Computed values

| Formula | Space group | experiment | Method | Remark | net magnetization [μB/atom] |
|---|---|---|---|---|---|
| Be2AlVO6 | C2, monoclinic | - | r²SCAN | - | 0.00 |
| Cd3InAsS3 | P3m1 | - | r2SCAN+rVV10 | - | 0.00 |
| Cu3Ag3Sn3GeSi6P12 | R3m, rhombohedral | - | HSE | - | 0.00 |
| Fe5Co2Ni | I4/mmm, tetragonal | - | r²SCAN | - | 2.36 |
| TlIn3F6 | P4/mmm, tetragonal | - | r2SCAN+rVV10 | - | 0.00 |
| Zr2Ge | I4/mcm, tetragonal | - | r²SCAN | - | 0.00 |
| Mo2SiSe2S4 | P-3m1, trigonal | - | optB86b-vdW | - | 0.00 |
| AlRe3O12 | R3m | - | r2SCANh | - | 0.00 |
| Mg2SnGeN4 | I-4, tetragonal | - | r²SCAN | - | 0.00 |
| cubic perovskite SrSiO3 | - | - | r2SCAN0 | - | 0.00 |
| Mg15Ti2O14NF4 | Pm, monoclinic | - | r²SCAN | - | 0.00 |
| CuF2 | P42/mnm, tetragonal | - | r²SCAN | - | 0.33 |
| Li2Mg2S3 | R-3m, rhombohedral | - | HSE06+D3 | - | 0.00 |
| Ni3Pt | P63/mmc | Ni0.75Pt0.25 (alloy): saturation moment per atom = 0.44 μB | OFR2 | - | 0.62 |
| HoV6Sn6 | P6/mmm, hexagonal | - | r²SCAN | 4f moments left out | 0.00 |
| V3NiB5 | Cmcm, orthorhombic | - | GGA-PBEsol | - | 0.00 |
| Ni3GeSi5 | P3m1, trigonal | - | r²SCAN | - | 0.00 |
| Be5CO5 | Imm2, orthorhombic | - | r²SCAN | - | 0.00 |
| Cu4CdZnO8 | I-4, tetragonal | - | HSEsol | - | 0.00 |
| PtAg4H | R-3m, rhombohedral | - | r2SCAN+D4 | - | 0.00 |
| La2Ta3O8S2 | Pnnm, orthorhombic | - | r²SCAN | - | 0.00 |
| Rb2ZrF5 | P4/mmm | - | r2SCAN+rVV10 | the magnetic order is undecided | 0.12 |
| Li2NiHfO4 | P2/c, monoclinic | - | r2SCAN+U | - | 0.00 |
| Mg2TiWN4 | I-4m2 | - | r²SCAN | - | 0.00 |
| CaFeSbO5 | C2/c, monoclinic | - | r2SCAN+U | - | 0.00 |
| Li5Sn2Bi | P4/nmm, tetragonal | - | r²SCAN | - | 0.00 |
| K3CuO | Pm-3m | - | r²SCAN | - | 0.00 |
| NiBe3 | P21/m, monoclinic | - | r²SCAN | - | 0.00 |
| Cs16HgZn4P8 | R-3m, rhombohedral | - | HSE | - | 0.00 |
| Ti3Mn3GaGe2 | P-62m, hexagonal | - | r²SCAN | - | 0.80 |
| WTe7O24 | R-3, rhombohedral | - | r²SCAN | - | 0.00 |
| Zr3SnO8 | I-42m | - | r²SCAN | - | 0.00 |